Computed values

## TiAl2La2BaO9 in P3c1, no. 158, metal: Al
r²SCAN results
onset voltage of reduction relative to aluminum: 0.22 V
theoretical Al capacity of the first reduction plateau: 91 mAh/g
upper limit of the electrochemical stability window vs. Al: 2.89 V
gravimetric capacity from aluminum released in the initial oxidation step: 243 mAh/g